compound; space group; case; theory; remark; ω_max(Γ) [cm-1]
AlBIn₂P₄; Amm2; -; PET-OMAD-S (machine-learned potential); without LO-TO splitting; 608
C₄NbSiTa₂; P3m1; -; MACE-MPA-0 (machine-learned potential); without LO-TO splitting; 562
hafnium vanadium nickel germanide HfVNi₂Ge₄; P4mm; -; PET-OMat-S (machine-learned potential); without LO-TO splitting; 269
ZrNbSn2Sb2; P4mm; -; HSE12; without LO-TO splitting; 232
intermetallic V₃Re; Fm3̄m; -; PBEsol; without LO-TO splitting; 309
BaSrZn4In2Ga2; Amm2; on the lattice of BaSrMg4In2Ga2; r²SCAN; without LO-TO splitting; 158
calcium magnesium oxide Ca₃MgO₄; Cmmm; -1.6% uniaxial strain parallel to [001]; PBEsol; without LO-TO splitting; 527
intermetallic W₈Hg; I4/mmm; -; PBEsol; without LO-TO splitting; 213
titanium vanadium carbide Ti₃VC₂; R3̄m; -; MACE-MPA-0 (machine-learned potential); without LO-TO splitting; 632
magnesium iron nickel carbide MgFeNi₂C; P4/mmm; -1.5% uniaxial strain parallel to [100]; r²SCAN; "doubtful; without LO-TO splitting"; 636
lead selenide Pb₃Se₄; C2/m; -; PET-OMAD-S (machine-learned potential); without LO-TO splitting; 147
Ba3In2O6; I4/mmm; +3% shear strain between [110] and [001]; PBEsol; without LO-TO splitting; 561